First-principles data

* gaseous niobium pentachloride (NbCl5), Cl atom (bonded to Nb; Cl-Nb 2.27 Å; one of 3 alike), isolated molecule: HSE06 ΔSCF on r²SCAN+rVV10 geometries (remark: its lab check passed, but lacked some of these elements) Cl 2p3/2 core ionization energy (vacuum-level reference, calibrated using one measured peak) 206.14 eV, chemical shift ΔE_b of the chlorine 2p3/2 binding energy relative to chlorine bonded to hydrogen in HCl vapour -1.25 eV